{"compound": "tungsten tetraboride", "space_group": "P6_3/mmc, hexagonal", "method": "r²SCAN", "stiffness matrix element C66 [GPa]": 235}